{"compound": "FeCo2Ni (110) surface", "space_group": "P4mm, #99", "system": "t_film = 3.5 Å", "method": "HISS", "calculated band-gap energy [eV]": 0.00}
{"compound": "La2PtAs2 (10-10) surface", "space_group": "P6_3/mmc, #194", "system": "t_film = 7.5 Å", "method": "r2SCAN meta-GGA", "work function [eV]": 3.10}
{"compound": "SrPbSi", "space_group": "Pnma, #62", "method": "HSE06 hybrid DFT", "calculated band-gap energy [eV]": 0.00}
{"compound": "Sn6Ge3Si5", "space_group": "Cm", "system": "Al substituting for Sn (site 3 of 6), 1 in 18", "method": "PET-OMAD-S+D3(BJ) (machine-learned potential)", "substitution energy E_sub [eV]": 0.22}
{"compound": "Nb2MoSe2Te4", "space_group": "P3m1", "system": "S substituting for Te (site 3 of 4), 1 in 16", "method": "PET-MAD-S 1.6 (machine-learned potential)", "remark": "doubtful: it includes the strain energy of another functional's geometry", "substitution energy E_sub [eV]": -1.37}
{"compound": "Sc4HfAl2 (0001) surface", "space_group": "R-3m, #166", "system": "t_film = 7.3 Å", "method": "r2SCAN meta-GGA", "work function [eV]": 2.83}
{"compound": "Pt4Ni2GeSi2", "space_group": "Pm, #6", "system": "Sb substituting for Si (SbSi) (site 2 of 2), 1 out of 8", "method": "r²SCAN+rVV10", "density of electronic states g(E) within roughly 0.4 eV on either side of the Fermi level [states/eV per atom]": 0.237}
{"compound": "Ca3SeC3", "space_group": "P-6m2", "method": "WC", "remark": "doubtful: it includes the strain energy of another functional's geometry", "formation energy from the elements [eV atom⁻¹]": -0.61}
{"compound": "CdZn3S2Se2", "space_group": "P-4m2, #115", "system": "neutral Zn vacancy (VZn) (next to 4 Se), 32-atom cell, chemical potentials of the pure elements", "method": "r2SCAN meta-GGA", "ΔE_f [eV]": 3.85}
{"compound": "RbSrCl2Br", "space_group": "P4/mbm", "system": "(101) surface, 4.7 Å film", "method": "HSE06 hybrid DFT", "calculated minimum direct band gap [eV]": 5.333}
{"compound": "Cd2MgO3", "space_group": "Cmc2_1, #36", "method": "MACE-MPA-0 (machine-learned potential)", "formation energy from the elements [eV atom⁻¹]": -1.69}
{"compound": "RhPt2 (001) surface", "space_group": "I4_1/amd, #141", "system": "t_film = 11.6 Å", "method": "HISS", "work function [eV]": 5.69}
{"compound": "MgZnO2 (100) surface", "space_group": "P4/nmm, #129", "system": "t_film = 4.5 Å", "method": "r2SCAN meta-GGA", "surface formation energy [J/m^2]": 2.23}
{"compound": "V3S4", "space_group": "C2/m, #12", "method": "r2SCAN meta-GGA", "remark": "doubtful: the run may have ended in a false, metastable or unconverged electronic or spin state", "total magnetic moment per atom [Bohr magnetons per atom]": 0.29}
{"compound": "In7GaAs5Sb3", "space_group": "Pm, #6", "system": "neutral As vacancy (VAs) (site 5 of 5), 32-atom cell, chemical potentials of the pure elements", "method": "SOGGA", "remark": "doubtful: it includes the strain energy of another functional's geometry", "ΔE_f [eV]": 2.25}
{"compound": "Ti8C6SbAs", "space_group": "P2/m, #10", "method": "r2SCAN meta-GGA", "mean interatomic distance between arsenic and its 6 nearest neighbouring atoms [Å]": 2.822, "mean interatomic distance between antimony and its 6 nearest neighbouring atoms [Å]": 2.851}